Calculated properties

r²SCAN run on YCr2Si2C (space group P4/mmm) finished: permittivity at 633 nm (ε1) = 4.8, permittivity at 633 nm (ε2) = 14
r²SCAN run on Ni4ZnSb (space group C2/m) finished: computed band gap = 0.00 eV